Calculated properties

When Ag6AuZnSc4 (#107) is calculated with vdW-DF3-opt1, the mean density of states in a window of roughly ±0.4 eV centred on EF is 0.354 states/eV per atom. We ran DFT-PBEsol on Rh12ZrHfSc2 (#139) and found that its mean density of states in a window of roughly ±0.4 eV centred on EF is 0.949 states/eV per atom. When Cd11Mn3 (#12) is calculated with DFT-r2SCAN, the mean density of states in a window of roughly ±0.4 eV centred on EF is 0.424 states/eV per atom, the spin polarization near the Fermi level is -31.79 % and the max. atomic spin moment ms is 3.893 μ_B. We ran DFT (LDA) on Ga3Pu (#221) and found that its mean density of states in a window of roughly ±0.4 eV centred on EF is 1.132 states/eV per atom and its max. atomic spin moment ms is 5.024 μ_B. We ran DFT-PBEsol on ZnCo3Fe2 (#164) and found that its mean density of states in a window of roughly ±0.4 eV centred on EF is 0.589 states/eV per atom, its spin polarization near the Fermi level is -23.46 % and its max. atomic spin moment ms is 2.678 μ_B. We ran TM on Pt4Ni3 (R3) (spins ferromagnetic) and found that its mean density of states in a window of roughly ±0.4 eV centred on EF is 1.302 states/eV per atom, its spin polarization near the Fermi level is -46.47 % and its max. atomic spin moment ms is 0.849 μ_B. When NiCo2Fe3Mn6 (#8) (+1.5% biaxial strain in the (001) plane, other dimensions held) is calculated with DFT-PBEsol, the mean density of states in a window of roughly ±0.4 eV centred on EF is 1.380 states/eV per atom, the strain energy is 9.865 meV/atom and the direction-averaged in-plane stress σip (positive for tension) is 9.936 GPa. We ran DFT-r2SCAN on Bi4PbCd3Cu4 (#215) and found that its mean density of states in a window of roughly ±0.4 eV centred on EF is 0.333 states/eV per atom. When Cu4SnGeTe6 (Cm) (-1% uniaxial strain along [010]) is calculated with BEEF-vdW, the mean density of states in a window of roughly ±0.4 eV centred on EF is 0.225 states/eV per atom. We ran SG4 on Pt6AlIn (P4/mmm) (P4/mmm order with 67% unlike pairs) and found that its mean density of states in a window of roughly ±0.4 eV centred on EF is 0.626 states/eV per atom and its ΔE relative to the Fm-3m configuration is -12.30 meV/atom. We ran BLYP on Sn3AuNi2Pd6 (#12) and found that its mean density of states in a window of roughly ±0.4 eV centred on EF is 0.381 states/eV per atom. We ran mBEEF on Al7Co2Mn2 (#12) and found that its mean density of states in a window of roughly ±0.4 eV centred on EF is 0.375 states/eV per atom, its spin polarization near the Fermi level is -18.25 % and its max. atomic spin moment ms is 2.648 μ_B.